We ran r2SCAN meta-GGA on Mo3Ir2Ni (Amm2) and found that its lattice constant a is 13.12 Å, its lattice constant b is 2.743 Å, its lattice constant c is 4.758 Å, its density is 14.18 g/cm³, its mean distance to the nearest neighbour is 2.680 Å and its mean distance from Mo to its 12 nearest neighbours is 2.723 Å.

We ran r2SCAN meta-GGA on a Mn substitutional on Ir (Mn_Ir) in TaMoIr2 (P4/mmm) (sublattice concentration 1/16) and found that its lattice constant a is 3.954 Å, its lattice constant c is 3.906 Å, its mean distance from the doped site to its 12 nearest neighbours is 2.796 Å and its change in volume per atom is 0.005 %.

When a Te substitutional on Sb (Te_Sb) (site 1 of 3) in In7P2As2Sb3 (P1) (sublattice concentration 1/6) is calculated with DFT (PBEsol), the lattice constant a is 4.412 Å, the lattice constant b is 9.829 Å, the lattice constant c is 10.78 Å, the mean distance from the doped site to its 4 nearest neighbours is 2.900 Å and the change in volume per atom is 1.061 %.

When Ca3Mg2Al7 (C2/m) is calculated with DFT (PBEsol), the lattice constant a is 9.826 Å, the lattice constant b is 5.672 Å, the lattice constant c is 9.665 Å, the density is 2.346 g/cm³, the mean distance to the nearest neighbour is 2.894 Å and the β of the conventional cell is 109.9 °.

We ran r2SCAN meta-GGA on a Pb substitutional on Ga (Pb_Ga) in GaAl2P3 (P2_1) (sublattice concentration 1/4) and found that its lattice constant a is 3.912 Å, its lattice constant b is 6.399 Å, its lattice constant c is 10.33 Å, its mean distance from the doped site to its 4 nearest neighbours is 2.650 Å and its change in volume per atom is 3.504 %.

We ran r2SCAN meta-GGA on a Zn substitutional on Ga (Zn_Ga) (site 1 of 2) in MnGa2S2Se2 (C2) (sublattice concentration 1/10) and found that its lattice constant a is 7.804 Å, its lattice constant b is 10.57 Å, its lattice constant c is 5.502 Å, its mean distance from the doped site to its 4 nearest neighbours is 2.390 Å and its change in volume per atom is -0.504 %.

When an Ag substitutional on Au (Ag_Au) in Sr2AuGa4Ge3 (P-4m2) (sublattice concentration 1/4) is calculated with r2SCAN meta-GGA, the lattice constant a is 4.621 Å, the lattice constant c is 10.18 Å, the mean distance from the doped site to its 4 nearest neighbours is 2.661 Å and the change in volume per atom is 0.077 %.

When Pd substituting for In in wurtzite InSb (P63mc) (25% Pd) is calculated with r2SCAN meta-GGA, the lattice constant a is 4.572 Å, the lattice constant c is 7.217 Å, the mean distance from the doped site to its 4 nearest neighbours is 2.632 Å and the change in volume per atom is -7.303 %.